At the DFT-PBE level, LaScF₆ (P2/m, #10) (at the lattice parameters of LaLuF₆) shows a calculated direct band gap of 4.709 eV. According to PBE+D3(BJ), CdCl₂ (R3̄m, #166) (+3% equibiaxial strain in (0001), other strain components zero) has a strain energy of 9.989 meV atom⁻¹ and a half-trace of the in-plane stress tensor (compression negative) of 1.996 GPa.